First-principles data

Within LDA, ordered GaTe0.25Se0.25S0.5 (Pm) is found to have an electron band mass of 0.18 mₑ. Nb substituting for Mg in MgSiO3 post-perovskite (Cmcm) (1 in 12) was studied in PBEsol, where its substitutional energy equals 5.40 eV. Within r²SCAN+SOC, the neutral lanthanum vacancy in LaTiSb$_2$ (No. 129) (calculated in a cell of 32 atoms) is found to have a mean density of states in a window of roughly ±0.4 eV centred on E$_F$ of 0.736 states/eV per atom. Co substituting for Hf in HfS3 (P21/m) (1 in 8) was studied in PBEsol+SOC (remark: doubtful: the moment doesn't fit the electron count, so bands are partly filled on this k-mesh), where its net spin magnetic moment per cell equals 0.877 Bohr magnetons, its maximum local spin moment equals 0.528 Bohr magnetons and its largest absolute orbital contribution to an atom's magnetic moment equals 0.051 Bohr magnetons. InGa2B2P5 (R3m) was studied in PBEsol, where its compression modulus equals 94 GPa. Within TM, IrRhZnSn (No. 216) is found to have a mean density of states in a window of roughly ±0.2 eV centred on E$_F$ of 0.541 states/eV per atom and a Fermi velocity averaged over the Fermi surface of 3.853 10⁵ m/s. TaNbVN$_3$ (No. 156) was studied in HSE06 (remark: doubtful: it includes the strain energy of another functional's geometry), where its formation enthalpy equals -1.28 eV/atom. A tellurium dopant on a silicon site in Ba$_3$SiO$_5$ (No. 140) (1 out of 4) was studied in HSE06, where its substitutional energy equals 7.36 eV. Within r²SCAN+rVV10, a neutral Al vacancy (next to 4 Al and 12 Mn) in HfMn8Al3 (P3m1) (36-atom cell) (remark: doubtful: the run may have ended in a false, metastable or unconverged electronic or spin state) is found to have a mean density of states in a window of roughly ±0.4 eV centred on E$_F$ of 0.927 states/eV per atom, a spin polarization near E$_F$ of -7.63 %, a net spin magnetic moment per cell of 46.81 Bohr magnetons and a maximum local spin moment of 2.816 Bohr magnetons. The (100) surface plane of In$_5$Ge (No. 65) (10.6 Å slab) was studied in BEEF-vdW, where its WF equals 3.99 eV. The (110) surface plane of CoPt$_8$ (No. 139) (11.7 Å slab) was studied in HSE06, where its calculated VBM–CBM gap equals 0.00 eV. Within HSE06, the (10$\bar{1}$0) surface plane of Zr$_6$SiSb$_2$ (No. 189) (6.5 Å slab) is found to have a WF of 3.61 eV. Within r²SCAN+rVV10, BeLa$_3$CrS$_7$ (No. 173) (remark: not the ground state) is found to have a maximum local spin moment of 2.859 Bohr magnetons. Within r²SCAN+rVV10, an iron dopant on a manganese site (site 2 of 2) in MnBi$_2$S$_4$ (No. 2) (1 out of 4) (remark: not the ground state) is found to have a net spin magnetic moment per cell of 19 Bohr magnetons and a maximum local spin moment of 4.465 Bohr magnetons. A neutral aluminum-on-gallium antisite in ordered Ga$_{0.5}$Al$_{0.5}$N (No. 129) (supercell size: 32 atoms, reference: pure elements) was studied in PET-OMat-S (machine-learned potential), where its E$_f$ equals -2.47 eV. Sr$_2$SnSbP (No. 8) was studied in HSE06, where its mean Sb NN distance equals 2.888 Å and its mean P NN distance equals 2.599 Å. Sc$_4$AuSe$_3$ (No. 13) was studied in PET-MAD-S 1.6 (machine-learned potential), where its cell volume per atom equals 20.9 Å^3/atom. Within PBEsol, the neutral rhodium vacancy in Ta$_2$RhC (No. 166) (calculated in a cell of 28 atoms) is found to have a mean density of states in a window of roughly ±0.4 eV centred on E$_F$ of 0.561 states/eV per atom. Within PBEsol, LaNiRuGe2 (F222) is found to have a cell volume per atom of 17.6 Å^3/atom. Within r²SCAN+D3(BJ), HfSeTe (No. 119) is found to have a calculated energy of the lowest unoccupied state relative to the highest occupied state of 0.000 eV. Within HSE06+D3, PNF$_2$ (No. 36) is found to have a compression modulus of 15 GPa. Within PBEsol, the neutral germanium vacancy (site 2 of 8) in Ge$_8$S$_3$Se$_4$Te (No. 8) (calculated in a cell of 48 atoms) is found to have an average outward displacement of the defect's nearest neighbors of 0.234 Å and a maximum host-atom displacement of 0.239 Å. The (110) surface plane of NbVMo$_2$ (No. 225) (8.8 Å slab) was studied in WC, where its WF equals 4.19 eV. Within HSE06, Y$_3$ScO$_6$ (No. 148) is found to have a calculated largest energy gap near the Fermi level of 6.217 eV and a calculated energy of the lowest unoccupied state relative to the highest occupied state of 6.217 eV.